Computed values

HISS run on GeO2/Ge(110) interface with a nearby oxygen vacancy, distance to interface 1 = 0.6 Å, in a-GeO2, Ge coordination number 2 (remark: one site in one model; the same calculation in HSE06 missed its lab check) finished: effective correlation energy U (charge +1) = -0.23 eV
r²SCAN run on a-InGaZnO4 at a low density of 5.53 g/cm³, In atom (bonded to 5 O; 3.81 Å from the defect) at an O vacancy with one H 4.3 Å away (charge +1; as H on metal; the missing O was bonded to 3 Ga and 1 Zn; the metals nearest to the vacant site are Ga at 2.1 Å, Zn at 2.2 Å, Ga at 2.4 Å, Ga at 2.5 Å and Ga at 3.1 Å) (remark: such values missed their lab check, which had only other elements; a learned potential made the glass; the structure isn't a minimum in HSE06) finished: quadrupole coupling C_Q of ¹¹⁵In = 115 MHz, field-gradient asymmetry η = 0.80